Simulation summary

At the DFT-r2SCAN level, the (011) surface of FeCoB (space group Fmmm) shows a surface energy of 2.7 J/m².